## clean Mo(110) surface, reaction [C4H4N]* + MoO2Cl2 → Cl* + [C4H4N]MoO2Cl* at a full inhibitor layer of pyrrole (bound by pyrrole → C4H4N* + ½ H2; 4.6 per nm²), 1.54 nm² cell
optB88-vdW//r2SCAN+rVV10 results
remark: not checked against measurements; from a constrained structure, not a true saddle
ΔE‡ relative to the separated reactants: 0.08 eV

## amorphous SiO2 with 4.1 OH per nm², reaction Ru(chd)(CO)3 → Ru(chd)(CO)2* + CO (Ru(chd)(CO)3 = tricarbonyl(1,3-cyclohexadiene)ruthenium) at a full inhibitor layer of butylphosphonic acid (bound by BuPO3H2 + OH* → PC4H10O3* + H2O; 3.4 per nm²), less one molecule per cell,, 1.45 nm² cell
ωB97M-V//r2SCAN+rVV10 results
remark: not checked against measurements; from a constrained structure, not a true saddle; one patch of a glass that a learned potential made; the slab has a lower form
ΔE‡ relative to the separated reactants: 0.96 eV
reaction barrier from the adsorbed state: 1.90 eV
ΔETS, inhibited minus uninhibited surface, each at its best site: 0.37 eV